Calculated properties

crystal  case  method  remark  result
Al(CH3)ClI* splitting into AlClI* and CH3* on the (110) facet of D0₂₃-ZrAl3, Al-terminated  -  optB88-vdW//rev-vdW-DF2  this method puts whole depositions too far uphill  reaction energy E_rxn, non-interacting separate adsorbates 0.22 eV
SiH2I2* → SiH2I* + I* on Co/Si-terminated CoSi(100) with 4.3 preadsorbed PF3 per nm²  simulation cell of 1.17 nm² in the surface plane  optB88-vdW//rev-vdW-DF2  not checked against measurements  reaction energy E_rxn, non-interacting separate adsorbates -0.68 eV
α-cristobalite SiO2(101) with 4.9 single silanols per nm²  reaction O-SiH(NMe2)(OH)* + H2O → O-SiH(OH)2* + HNMe2 (co-reactant's ligand exchange; following O-H* + SiH(NMe2)3 → O-SiH(NMe2)2* + HNMe2 and then O-SiH(NMe2)2* + H2O → O-SiH(NMe2)(OH)* + HNMe2; the grafted Si is bonded to one O of the surface), 1.63 nm² cell  HSE06-D3(BJ)//r2SCAN+rVV10 with a CCSD(T) cluster correction  not checked against measurements; the by-product is still bonded  reaction energy ΔE from non-interacting reactants to adsorbed products, desorption not included -0.23 eV; energy required to desorb the gaseous product 0.25 eV
reaction Ru(PhEt)* + O* → Ru* + cyclo[C(CH2CH3)CH(O)CHCHCHCH]* on Ru(10-11)  PhEt: ethylbenzene  r2SCAN+rVV10//rev-vdW-DF2  this method puts whole depositions too far uphill  reaction energy E_rxn, non-interacting separate adsorbates 0.85 eV
the reaction CuH* → Cu* + H* on Al/Cu-terminated η2-CuAl(001) (axes b < c < a)  -  RPBE//rev-vdW-DF2  this method puts whole depositions too far uphill  reaction energy E_rxn, non-interacting separate adsorbates 0.53 eV
reaction SiH3Cl* → SiH2Cl* + H* on Si-terminated PtSi(011) (axes b < a < c) precovered with 3.8 CH2CHCH2 per nm²  simulation cell of 1.58 nm² in the surface plane  r2SCAN+rVV10//rev-vdW-DF2  not checked against measurements  reaction energy E_rxn, non-interacting separate adsorbates -0.56 eV
the reaction CH3OH* → CH3* + OH* on Rh(100)  -  optB88-vdW//rev-vdW-DF2  not checked against measurements  reaction energy E_rxn, non-interacting separate adsorbates -0.52 eV
Ir(111) whose terrace holds 8.8 O atoms per nm²  etch step *IrO2 + *O → IrO3(g) (the Ir is an adatom, and takes O from the terrace), lateral cell area of 1.02 nm²  RPBE//r2SCAN+rVV10  not checked against measurements; its electronic state is in doubt; the open-shell product is less sure  energy change of reaction through to fully separated products 0.30 eV; energy change on desorption of the gaseous product 0.68 eV; desorption energy of the gaseous product from its lowest adsorbed form found 1.00 eV
the reaction SiI2N(C(CH3)(NCH(CH3)2))(CH(CH3)2)* → iPr-amd* + SiI2* on Co/Si-terminated CoSi2(110)  iPr-amd: N,N'-diisopropylacetamidinate  r2SCAN+rVV10//rev-vdW-DF2  not checked against measurements; an adsorbate has partly split  reaction energy E_rxn, non-interacting separate adsorbates -0.39 eV
reaction AlH2(EtCp)* → AlH(EtCp)* + H* on Al-terminated Ni2Al3(10-11)  -  r2SCAN+rVV10//rev-vdW-DF2  this method puts whole depositions too far uphill; an adsorbate's ring lies on the surface, and has nearly left its metal  reaction energy E_rxn, non-interacting separate adsorbates 0.17 eV
surface reaction Al(CH3)3_ads → Al(CH3)2_ads + CH3_ads on NiAl(100), Al termination  -  RPBE//rev-vdW-DF2  this method puts whole depositions too far uphill  reaction energy E_rxn, non-interacting separate adsorbates -0.96 eV
SiH3Cl* → SiH3* + Cl* on Mo3Si(110), Si-terminated, 3.7 N(CH3)2 nm⁻² precoverage  simulation cell of 1.35 nm² in the surface plane  rev-vdW-DF2  not checked against measurements; an adsorbed state may be short-lived; the layer rearranges into a higher form than its reference, and a lower one may exist; the search may have missed a lower arrangement of the layer  reaction energy E_rxn, non-interacting separate adsorbates 0.26 eV
I-transfer step from adsorbed BH2I to the Mo(111) surface, BH2I* → BH2* + I*  -  optB88-vdW//rev-vdW-DF2  not checked against measurements  reaction energy E_rxn, non-interacting separate adsorbates -3.64 eV
the reaction AlH(Me-amd)* → AlH* + Me-amd* on Al/Ru-terminated RuAl(110)  Me-amd: N,N'-dimethylacetamidinate  r2SCAN+rVV10//rev-vdW-DF2  this method puts whole depositions too far uphill; the slab's lower magnetic state isn't used  reaction energy E_rxn, non-interacting separate adsorbates 0.73 eV
dissociation of adsorbed SiHF2 into SiF2* and H* on Si-terminated Mo5Si3(110)  -  RPBE//rev-vdW-DF2  not checked against measurements  reaction energy E_rxn, non-interacting separate adsorbates -0.03 eV
step Ti(CH3)* + H* → Ti* + CH4* on the Si/Ti-terminated Ti5Si3(0001) surface  -  r2SCAN+rVV10//rev-vdW-DF2  this method puts whole depositions too far uphill; run without spin, with rev-vdW-DF2's change with spin added; the program warned about an electronic state  reaction energy E_rxn, non-interacting separate adsorbates 1.44 eV
CH2-bridged OSG (SiCOH) with CH2 at 25% of the bridging sites (modeled as Si32C16O48H32)  reaction Si-C + H2S → Si-SH + H-C of one molecule with one Si-C bond, one bond chosen as representative, 1.85 Å long, coordination 2 O + 2 C at the attacked Si and 2 H + 2 Si at the leaving C, angles to the bond at that C 110°, 110°, 111°  r2SCAN on r2SCAN+rVV10 geometries  the same calculation in r2SCAN+rVV10 missed its lab check on reaction energies; the glass is a bond-switching model  net reaction energy E_rxn (reference: molecule in vacuum and empty glass matrix, negative values favorable) 0.63 eV
splitting of surface-bound SiF3N(CH3)2 into surface-bound N(CH3)2 and SiF3 on the Si-terminated (210) face of HfSi (b shortest, a longest)  -  optB88-vdW//rev-vdW-DF2  not checked against measurements  reaction energy E_rxn, non-interacting separate adsorbates -0.29 eV
SiH2I2* → SiHI2* + H* on Ni/Si-terminated NiSi(111) with 1.3 iPr-amd per nm²  1.54 nm² cell, iPr-amd: N,N'-diisopropylacetamidinate  rev-vdW-DF2  not checked against measurements; an adsorbed state may be short-lived  reaction energy E_rxn, non-interacting separate adsorbates -1.16 eV
reaction Cu(dmap)2* + H* → Cu(dmap)* + Hdmap* on Al/Cu-terminated θ-CuAl2(101)  Hdmap: 1-dimethylamino-2-propanol, dmap: 1-dimethylamino-2-propoxide  r2SCAN+rVV10//rev-vdW-DF2  this method puts whole depositions too far uphill; a bond is so stretched that an adsorbate may be little more than its pieces  reaction energy E_rxn, non-interacting separate adsorbates -0.58 eV
H-transfer step from adsorbed WO(C2H5)F3 to the W(110) surface, WO(C2H5)F3* → WO(C2H4)F3* + H*  -  optB88-vdW//rev-vdW-DF2  this method puts whole depositions too far uphill  reaction energy E_rxn, non-interacting separate adsorbates -0.69 eV
borophosphosilicate glass with three B and two P to 14 Si (modelled as Si28B6P4O75)  reaction Si-O + HCl → Si-Cl + H-O of one molecule with one Si-O bond, at one 1.61 Å bond picked as typical, with the attacked Si bonded to 4 O, and the leaving O to 2 Si at an angle of 147° to the bond  rev-vdW-DF2 on r2SCAN+rVV10 geometries  the same calculation in r2SCAN+rVV10 missed its lab check on reaction energies; the glass is a bond-switching model  net reaction energy E_rxn (reference: molecule in vacuum and empty glass matrix, negative values favorable) 1.23 eV
clean rutile-type GeO2(110)  etch step HF(g) → F (on 1 Ge) + H (on 1 O) (HF splitting its H-F bond, starting over Ge and O), periodic slab with a lateral area of 1.07 nm²  rev-vdW-DF2//r2SCAN+rVV10  not checked against measurements; sensitive to the slab's thickness  ΔE_rxn from isolated reactants to product -1.65 eV
reaction Rh(CH2CHCH)* → Rh* + CH2CHCH* on Al/Rh-terminated RhAl(110) precovered with 11.9 Al per nm²  simulation cell of 1.01 nm² in the surface plane  RPBE//rev-vdW-DF2  this method puts whole depositions too far uphill  reaction energy E_rxn, non-interacting separate adsorbates -0.69 eV